DFT results

rhombohedral Pt₆SnPb₅ in R32 by DFT-PBEsol => N(E) within ~0.4 eV of EF 0.442 states/eV per atom
Ni3Rh in Pm-3m by DFT-PBEsol => N(E) within ~0.4 eV of EF 1.620 states/eV per atom, DOS spin polarization near EF -34.41 %, largest on-site spin moment 0.676 μ_B
monoclinic Ta₁₀ZrV in C2/m by DFT-HSE06 => N(E) within ~0.4 eV of EF 1.165 states/eV per atom
trigonal Mg₂CdZn₃Te₆ in P3m1 by r2SCAN+rVV10 => N(E) within ~0.4 eV of EF 0.331 states/eV per atom